compound & space group & case & functional & remark & result \\
\hline
MnSe & P63/mmc & (11-20) surface, 9.4 Å film & DFT-LDA & not the ground state & density of states N(E) averaged over approximately EF ± 0.4 eV 1.009 states/eV per atom; spin polarization ratio near the Fermi energy -22.91 %; maximum site-projected spin moment 3.521 μ_B \\
tetragonal La2H5 & I41/amd, tetragonal & neutral interstitial O atom (O_i), H-rich case, periodic cell with 28 atoms & SevenNet-l3i5 (machine-learned potential) & - & formation energy -4.96 eV \\
(100)-oriented tetragonal RaMnSbF surface & P4/nmm, tetragonal & t_film = 4.5 Å & HSE03 & not the ground state & net spin moment 1.06 Bohr magnetons per atom \\
ScHf4Zn5 & P4/mmm & W substituting for Sc, 1 in 4 & r2SCAN meta-GGA & - & energy of substitution 2.14 eV \\